DD-r2SCAN predicts that a defect pair of H in an interstitial position and a missing Hf atom in monoclinic hafnium(IV) oxide (N↑ − N↓ equivalent to 0 μB at q = -1 and 1 μB at q = -2, higher-lying local minimum at q = -2) (remark: one charge is never the lowest (negative U); such values missed their lab check) has an energy released on relaxing charge state -2 from the equilibrium geometry of charge state -1 to its own of 4.33 eV.
r2SCAN+rVV10 gives the band of the O-H stretch of hydrogen-bonded OH bonded to Si (the higher in wavenumber of 2 such; one mode per cell) at the reacting site before the step O-H* + SiMe3(OMe) → O-SiMe2(OMe)* + CH4 on amorphous SiO2 with 4.1 OH per nm² (1.5 nm² cell) (remark: not checked against measurements; one small patch, and a learned potential made the glass) an infrared intensity I⊥ (per cell, field perpendicular to the surface plane) of 0.3 km/mol.